Calculated properties

According to HSE06+D3(BJ), Hf1 S8 Sn1 V2 in P2/m, no. 10 (remark: doubtful: the cell isn't fully relaxed) has a magnetic moment per atom of 0.17 μB per atom. At the r2SCAN meta-GGA level, Cr2 Ge2 Th1 in I4/mmm, no. 139 (pressurized to 7.5 GPa) shows a magnetic moment per atom of 0.00 μB per atom. At the DFT-LDA level, C14H12CoN2O10 in P-1, no. 2 (pressurized to 2 GPa) shows a magnetic moment per atom of 0.08 μB per atom. At the HSEsol level, Ba1 Mn2 Nd1 O5 in P4/mmm, no. 123 shows a magnetic moment per atom of 1.33 μB per atom. According to DFT (PBEsol), Gd2 Mn2 O7 in C2/m, no. 12 (-1.2% uniaxial strain parallel to [100]) has a magnetic moment per atom of 1.82 μB per atom. According to DFT (PBEsol), B19 TiAu in Pmma, no. 51 (pressurized to 5 GPa) (remark: doubtful) has a magnetic moment per atom of 0.25 μB per atom. At the r2SCAN meta-GGA level, yttrium orthoferrite in Imma, no. 74 shows a magnetic moment per atom of 0.99 μB per atom. According to DFT (PBEsol), Ba2 Co1 Cu2 O2 Se2 in I4/mmm, no. 139 has a magnetic moment per atom of 0.23 μB per atom. According to DFT-LDA, Co2 Re1 Si1 in Fm-3m, no. 225 has a magnetic moment per atom of 0.21 μB per atom. According to HSE06 hybrid DFT, Ni7 Pt1 in P-6m2, no. 187 (+2.4% equibiaxial strain in (0001), other strain components zero) (remark: doubtful: the cells may be in different spin or electronic states, so their differences needn't come from the stated change) has a magnetic moment per atom of 0.78 μB per atom. At the r2SCAN+rVV10 level, 1T-manganese ditelluride shows a magnetic moment per atom of 1.05 μB per atom. At the r2SCAN meta-GGA level, Fe2 Pt1 in Fd-3m, no. 227 (FM configuration) shows a magnetic moment per atom of 2.01 μB per atom. According to PBEsol+SOC, Cs2 F4 Ni1 in I4/mmm, no. 139 has a magnetic moment per atom of 0.00 μB per atom. At the HSE06 hybrid DFT level, Fe1 Mn2 Nb1 in P4/mmm, no. 123 shows a magnetic moment per atom of 1.92 μB per atom. Measurements on F6 Ni1 Pd1 (LiSbF6 type, R-3) find a saturation moment per atom of 0.177 μB (4.2 K, magnetization vs 1/H). At the DFT-LDA level, F6 Ni1 Pd1 in R-3, no. 148 (spiral order, spins rotating in 90° steps) shows a magnetic moment per atom of 0.00 μB per atom. At the vdW-DF-C09 level, Al3 Co1 Ti2 in Cmmm, no. 65 shows a magnetic moment per atom of 0.00 μB per atom. At the DFT (PBEsol) level, Cr1 Ni6 P1 in P4/mmm, no. 123 shows a magnetic moment per atom of 0.31 μB per atom. According to SOGGA, Co1 Mn2 Pd3 in Cmmm, no. 65 (lattice parameters set to Mn2CoNi3 values) has a magnetic moment per atom of 0.99 μB per atom. According to HSE06 hybrid DFT, Gd1 La3 O1 in P4/mmm, no. 123 has a magnetic moment per atom of 0.00 μB per atom. According to DFT-LDA, Se4 Te2 V2 W1 in P3m1, no. 156 (spin-polarized, FM) has a magnetic moment per atom of 0.16 μB per atom. According to M06-SX, K2BaIrO4 in I-4m2 (+1% biaxial strain in the (001) plane) has a magnetic moment per atom of 0.00 μB per atom. According to r2SCAN meta-GGA, Hf1 O6 Ta1 V2 in R3, no. 146 (lattice parameters set to TiTaV2O6 values) has a magnetic moment per atom of 0.50 μB per atom. According to DFT (PBEsol), Ag2 Ni1 Pd9 in P4/mmm, no. 123 (-3% equibiaxial strain in (001), other strain components zero) (remark: doubtful: the k-mesh, or the interpolation on it, may be too coarse) has a magnetic moment per atom of 0.11 μB per atom. According to HSE06 hybrid DFT, In2Ti2Al3Sb7 in R3m has a magnetic moment per atom of 0.14 μB per atom.